[SevenNet-l3i5 (machine-learned potential)] hexagonal Sc6PdSi2 (10-10) surface (P-62m), t_film = 18.9 Å: surface energy = 0.86 J/m²
[GGA-PBEsol] monoclinic CoNi2Au3Sn6 (1 0 0) surface (C2/m), t_film = 6.3 Å: surface energy = 1.24 J/m²
[r²SCAN] monoclinic Ca2Ir2Al3 (1 0 0) surface (C2/m), t_film = 9.4 Å: surface energy = 1.40 J/m²
[Stillinger-Weber (force field)] orthorhombic ordered Cd0.2Hg0.6Zn0.2Te (1 0 0) surface (Imm2), t_film = 9.1 Å: surface energy = 0.50 J/m²
[GGA-PBEsol] HfZr2SiC4 (P3m1), (11-20) surface, 6.9 Å film: surface energy = 1.62 J/m²
[r2SCAN+SOC] monoclinic Ca2BiF (0 0 1) surface (P2_1/c), t_film = 6.9 Å (remark: doubtful: it includes the strain energy of another functional's geometry): surface energy = 0.44 J/m²
[HSE06] tetragonal ordered CdS0.8Te0.2 (1 0 0) surface (I-4m2), t_film = 4.2 Å: surface energy = 0.28 J/m²
[optB88-vdW] trigonal PtAgBi2 (10-10) surface (P-3m1), t_film = 7.7 Å (remark: doubtful: it includes the strain energy of another functional's geometry): surface energy = 0.66 J/m²
[r²SCAN] tetragonal Ca3SnSe4 (1 1 0) surface (P4/mmm), t_film = 8.8 Å: surface energy = 0.41 J/m²
[r²SCAN] monoclinic UCrO4 (0 0 1) surface (P2_1/c), t_film = 10.7 Å (remark: doubtful: it includes the strain energy of another functional's geometry): surface energy = 1.17 J/m²
[HSEsol] tetragonal AgCu9 (1 0 1) surface (P4/mmm), t_film = 10.2 Å (remark: doubtful: it includes the strain energy of another functional's geometry): surface energy = 1.62 J/m²
[HSE06] tetragonal Ta3Mo5 (1 0 0) surface (I4/mmm), t_film = 11.2 Å (remark: doubtful: it includes the strain energy of another functional's geometry): surface energy = 3.12 J/m²